DFT results

* low quartz (SiO2), Li_i-Al_Si complex, energetically preferred configuration in each charge state: DD-r2SCAN (remark: not checked against measurements) lowest principal value of the elastic dipole (positive if it expands the crystal) (charge 0) 1.7 eV, middle principal value of the elastic dipole (positive if it expands the crystal) (charge 0) 2.4 eV, highest principal value of the elastic dipole (positive if it expands the crystal) (charge 0) 5.9 eV